First-principles data

Calculations on substitutional Zn (Zn_Ti) in Ti (space group P63/mmc) with PBEsol on r²SCAN geometries (remark: not checked against measurements) yield a solution energy (against bulk Zn) of -0.31 eV.